{"compound": "Pb2SSe", "space_group": "R-3m", "method": "DFT-r2SCAN", "volume [Å³ per atom]": 28.0}
{"compound": "MgSnSb2", "space_group": "R3m", "method": "SevenNet-0 (machine-learned potential)", "volume [Å³ per atom]": 35.8}